Simulation summary

Crystal & Symmetry & Case & Functional & Remark & Substitution energy [eV] \\
\hline
M'-type YTaO$_4$ & - & tantalum-site silver (Ag$_{\mathrm{Ta}}$), 1 in 4 & DFT (PBEsol) & - & 12.71 \\
Zr$_5$InPb$_3$ & P6$_3$/mcm & zirconium-site molybdenum (Mo$_{\mathrm{Zr}}$) (7-fold site), 1 in 20 & DFT (r2SCAN) & - & 2.10 \\
PtPdAgGa & P4mm & Pb substituting for Ga, 1 in 8 & DFT (r2SCAN) & - & 2.43 \\
Ta$_2$VSi$_2$ & P4/mbm & vanadium-site chromium (Cr$_{\mathrm{V}}$), 1 in 6 & MACE-MPA-0 (machine-learned potential) & - & 0.58 \\
Co3GaC & Pm-3m & Si substituting for Ga, 1 in 7 & DFT (PBEsol) & - & -0.04 \\
ScCu5Sn2 & P4/mmm & Nb substituting for Sc, 1 in 4 & DFT (PBEsol) & - & 1.28 \\
Ga$_5$AlP$_3$As$_3$ & P3m1 & gallium-site tin (Sn$_{\mathrm{Ga}}$) (site 1 of 5), 1 in 15 & r2SCAN+rVV10+SOC & doubtful & 1.91 \\
SrN & C2/m & nitrogen-site oxygen (O$_{\mathrm{N}}$) (6-fold site), 1 in 16 & DFT (r2SCAN) & - & -4.55 \\
Ni$_4$AgCu$_4$Sn$_3$ & Cm & tin-site bismuth (Bi$_{\mathrm{Sn}}$) (next to 2 Ag, 6 Cu and 4 Ni), 1 in 9 & DFT (PBEsol) & - & 1.13 \\
Ta$_6$GaSb & Pm$\bar{3}$ & tantalum-site scandium (Sc$_{\mathrm{Ta}}$), 1 in 24 & DFT (r2SCAN) & - & 0.14 \\
CoTl2GeO6 & R3 & Pb substituting for Tl (site 2 of 2), 1 in 8 & DFT (PBEsol) & doubtful: two programs disagree under PBEsol & -0.65 \\
V2W & Fd-3m & Mo substituting for V, 1 in 16 & r2SCAN+rVV10 & doubtful: it includes the strain energy of another functional's geometry & 0.58 \\
Bi$_2$Si$_3$O$_9$ & P6$_3$/m & bismuth-site lutetium (Lu$_{\mathrm{Bi}}$), 1 in 4 & mBEEF & doubtful: it includes the strain energy of another functional's geometry & -5.80 \\
Chevrel-phase SrMo$_6$Se$_8$ & - & selenium-site chlorine (Cl$_{\mathrm{Se}}$) (3-fold site), 1 in 16 & DFT (PBEsol) & - & -0.69 \\
MnFe$_2$Ge$_3$ & Cmmm & germanium-site aluminum (Al$_{\mathrm{Ge}}$) (site 2 of 2), 1 in 18 & DFT (r2SCAN) & - & -0.56 \\
Sn$_4$SbAs$_2$ & I$\bar{4}$2m & antimony-site indium (In$_{\mathrm{Sb}}$), 1 in 5 & mBEEF & doubtful: it includes the strain energy of another functional's geometry & -0.15 \\